| Compound | Symmetry | System | Method | VBM depth below vacuum [eV] | measured |
|---|---|---|---|---|---|
| AlTaO4 | C2/c | (010) surface, 5.0 Å film | RPBE | 6.57 | - |
| Ga5P2As3 | R3m | (11-20) slab, 5.9 Å slab | GGA-PBEsol | 5.15 | - |
| AgAuS | Cmcm | (100) slab, 4.5 Å slab | WC | 5.10 | - |
| Sc2AlN3 | P-3m1 | (10-10) slab, 13.4 Å slab | LDA | 4.26 | - |
| Cd2STe | R3m | (11-20) slab, 4.4 Å slab | PBE0@PBE | 6.62 | - |
| ScAlN2 | P3m1 | (11-20) surface, 10.0 Å film | SCAN | 4.42 | - |
| BaScO2I | Cmcm | (100) slab, 12.1 Å slab | HSEsol | 7.07 | - |
| antimony(III) sulfide | Pnma | 2D sheet, 2 monolayers | PBE+D3 | 5.63 | - |
| BN | - | Si substituting for B in a sheet, 1 in 16 | HSE06@PBE | 5.24 | - |
| zincblende gallium(III) nitride | - | (110) slab, 8.0 Å slab | GGA-PBE | 5.72 | GaN (P63mc): ionisation energy 7.5 eV (p-type; sum of electron affinity and band gap) |
| MoO3-II | P21/m | sheet, 3 layers | HSEsol | 9.63 | MoO3 (Pnma): ionisation energy 9.5 eV |
| CdHgSeTe | R3m | (11-20) surface, 8.9 Å film | GGA-PBE | 5.22 | - |